At the r2SCAN meta-GGA level, Si_Ti at the coincidence-site interface between C54 TiSi2(001) and TiN(111) terminated by N (1 antisite per 1.38 nm², 7:19 surface-cell coincidence, twist 4.2°, TiN strain -3.1% and -3.6%, axes set so that a < b < c) (remark: not checked against measurements; an idealized interface, with no sites tried inside the TiN; may depend strongly on the coverage; the fracture surfaces are metastable; the host has moments that may be an artifact; the conductor would break within itself first) shows a free-surface segregation energy from a substitutional site in bulk TiSi2 (negative if bound) (antisite atom on the TiSi2 fracture surface) of -4.07 eV.